When ordered MoS0.5Se1.5 in Pmm2 is calculated with HISS, the computed E_g is 1.21 eV.

When C4Cl3CoO4Ge in R3 (at the lattice parameters of C4Cl3CoO4Sn) is calculated with DD-RSH-CAM, the computed E_g is 7.42 eV.